Calculations on Fe3 Ni13 (P4/mmm) with r2SCAN yield a formation energy from the elements of -0.09 eV/atom.

Calculations on sarcopside-type Ni3(PO4)2 (P21/c) with r²SCAN+U yield a phonon mean free path at 50% cumulative lattice thermal conductivity at 300 K (BTE, r2SCAN+U) of 48.5 nm, a four-phonon contribution to the total scattering rate of heat-carrying phonons at 300 K (BTE, r2SCAN+U) of 3.5 % and a gain in phonon thermal conductivity at 300 K with a single isotope per element (r2SCAN with a Hubbard U) of 1.0 %.

With r²SCAN, quasi-harmonic to first order, we obtain for O8 Sr6 Zr1 (Fm-3m) an average linear CTE at 300 K (r2SCAN) of 10.8 ppm/°C, a r²SCAN mean coefficient of linear thermal expansion (CLTE) between 300 and 1000 K of 11.8 ppm/°C, a r2SCAN-calculated mean Grüneisen constant at 300 K of 1.44 and a constant-volume thermal pressure coefficient at 300 K from the r2SCAN functional of 2.95 MPa/K.

With HSE06, with r²SCAN's spin-orbit correction, we obtain for Bi1 Li3 O4 (Pnma) a calculated absorber energy bandgap (E_g) in the photodiode of 2.97 eV.

Calculations on Cs2 S3 Si1 (C2/m) with r²SCAN+rVV10 yield a net magnetic moment μ of 0.00 Bohr magnetons per atom.

With r2SCAN, we obtain for the (210) surface of SrCaTl (Pnma) a vacuum work function of 3.10 eV.

Calculations on MnFe3O5 (Cmcm) with Meep, on r²SCAN+U with the gap of HSE06 yield an ER of the wire-grid polarizer (WGP) at 365 nm of 8.3 dB and a pass-axis transmittance of the wire grid at 365 nm of 82 %.

With r²SCAN+U+rVV10, at 300 K with vibrations, we obtain for Cu3MgV4O14 (P1) a vibrationally corrected r²SCAN+U equilibrium volume at 300 K of 13.13 Å3/atom.

With r²SCAN+rVV10, we obtain for Mg3Te2Se (Cc) a κ_L along the highest-κ direction at 300 K (r2SCAN, BTE) of 9.05 W m⁻¹ K⁻¹.

As measured, I2 In1 (Pnna) has a density of 4.71 g/cm³ (298 K). With HSEsol, we obtain for I2 In1 (Pnna) a calculated minimum direct band gap of 2.30 eV, a calculated E_gap with SO coupling of 2.25 eV, a density of 4.86 g/cm^3 and a formation energy with respect to competing phases of -14 meV/atom.

With HSE06, we obtain for Mg2InSbO6 (R3) a formation energy from the elements of -2.06 eV/atom.

Calculations on Ru2 Ta1 (I4/mmm) with r2SCAN yield a net magnetic moment μ of 0.00 Bohr magnetons per atom.

Calculations on the Cu2 Ge1 S2 Se2 Zn1(110) surface (Pmn21) with r2SCAN yield a surface energy γ of 0.30 J m⁻².

Experimentally, Sn3 Yb1 (Pm-3m) has a formation enthalpy of -42.1 kcal/mol (AuCu3 type). Calculations on Sn3 Yb1 (Pm-3m) with r2SCAN yield a formation energy from the elements of -0.42 eV/atom.

Calculations on Cd1 Ir1 Lu4 (F-43m) with r2SCAN yield a net magnetic moment μ of 0.00 Bohr magnetons per atom.

As measured, Ba2SiO4 (Pnma) has a density of 5.4 g/cm³. Calculations on orthorhombic Ba2SiO4 (Pnma) with r²SCAN+rVV10 yield a density of 5.53 g/cm^3, a formation energy with respect to competing phases of -83 meV/atom and a crystal binding energy relative to isolated atoms of 6.28 eV/atom.

Calculations on Bi10 Ca2 O17 (P1) with r²SCAN+rVV10 yield a G-modulus of 15 GPa and a modulus of elasticity in tension of 39 GPa.

With anisotropic Eliashberg theory in PBEsol, we obtain for C2 Nb1 Zr1 (R-3m) a superconducting critical temperature T_c (anisotropic Migdal–Eliashberg) of 3.9 K.

With linear response in r²SCAN, we obtain for NaCl-type YS an electron-phonon coupling constant λ of 0.71.

Calculations on Mn2 O5 Sr2 (Pbam) with Boltzmann equation in the hybrid HSE06 yield a relative coherence contribution to the lattice thermal conductivity at 300 K (BTE, HSE06) of 9.04 % and a mode-averaged relative phonon linewidth ⟨Γ/ω⟩ (HSE06 + BTE, 300 K) of 2.17 %.

Calculations on Cs2 Se3 Te1 (P21/c) with derived from AMSET without the carriers' screening of phonons (r²SCAN's bands fitted to HSE06's, with spin-orbit coupling), and from the phonons' Boltzmann equation (r²SCAN+rVV10) yield a dimensionless figure of merit at 600 K, optimized over hole concentration, with the phonon thermal conductivity scaled from 300 K of 0.171.

With AMSET without the carriers' screening of phonons (r²SCAN's bands fitted to HSE06's, with spin-orbit coupling), we obtain for α-CsSb an AMSET hole drift mobility at T = 600 K of 3 cm²/(V s), a peak thermoelectric power factor (PF) for holes calculated with AMSET at 600 K of 6.4 μW/(cm K²), an AMSET-predicted Seebeck coefficient α at n_h = 10¹⁹ cm⁻³ and T = 600 K of 523 uV/K, a ZT_max (p-type, T = 600 K, κ_ph assumed) of 0.32, a μ_h (AMSET, 600 K, second-best axis) of 1 cm²/(V s) and an inverse hole lifetime due to polar phonons in the impurity-free crystal at 600 K of 508.4 per ps.

Calculations on LaRhGa4Ge2 (R-3m) with r2SCAN yield a volume per atom of 20.2 Å3/atom.

With Boltzmann equation in PET-MAD, on a structure that the potential relaxed and DFT didn't, we obtain for As1 Ru1 Te1 (P21/c) (temperature: 300) a relative weight of the Wigner coherence term in κ_lat at 300 K (BTE with an ML interatomic potential) of 0.51 %, a four-phonon scattering rate normalized to the total rate for heat-carrying phonons at 300 K (BTE with MLP force constants) of 4.1 %, a phonon MFP at 50% of cumulative κ_L at 300 K from the Boltzmann transport equation with an MLIP of 72.3 nm, a κ_L along a at 300 K (MLIP, BTE) of 18.50 W m⁻¹ K⁻¹, a b-axis lattice thermal conductivity at 300 K (machine-learned interatomic potential, phonon BTE) of 20.31 W m⁻¹ K⁻¹ and a c-axis lattice thermal conductivity at 300 K from the Boltzmann transport equation with a machine-learned potential of 20.26 W m⁻¹ K⁻¹.

With r2SCAN, we obtain for TmS (Fm-3m) a G-modulus of 52 GPa and a modulus of elasticity in tension of 135 GPa.

Calculations on SmCo2B2 (I4/mmm) with r²SCAN+rVV10 yield a width of the energy window where the principal components of Re ε differ in sign of 0.00 eV, a CIE 1976 a,b chroma of 9, a CIELAB L* of 76, an a* (redness/greenness) of -1, a color coordinate b* of 9 and a minimum ħω_p over polarizations of 3.81 eV.

With HSE06 with spin-orbit coupling where it matters, at 300 K, we obtain for Ba2 Bi1 In1 Se5 (Cmc21) an electron density-of-states effective mass (HSE06) of 0.94 m0.

With r2SCAN, we obtain for Y12Cu5In (Immm) a net magnetic moment μ of 0.03 Bohr magnetons per atom.

Calculations on RbLiTe (P4/nmm) with AMSET without the carriers' screening of phonons (r²SCAN's bands fitted to HSE06's, with spin-orbit coupling) yield a ratio of POP to total scattering rate for holes in the pristine crystal at T = 600 K of 98 %, an AMSET p-type PF_best/PF_worst at 600 K and the optimal doping for the best axis of 19.1, a maximum p-type power factor along the best axis at 600 K from AMSET of 2.5 μW/(cm K²), a p-type conductivity at p = 10¹⁹ cm⁻³ and 600 K (AMSET) of 6 S/cm and a hole mobility at p = 10¹⁹ cm⁻³ and 600 K (AMSET) of 4 cm²/(V s).

Calculations on the (30-31) surface of D019 Ti3In (P63/mmc) with r2SCAN yield a vacuum work function of 4.18 eV.

Calculations on Ag2 Mg1 S4 Sn1 (P-42m) with perturbation theory (r²SCAN) yield an optical dielectric constant (AMSET input) of 6.0.

Calculations on Zn2Sn2SbP3 (C2) with DD-r²SCANH with spin-orbit coupling yield a calculated E_g of 0.96 eV.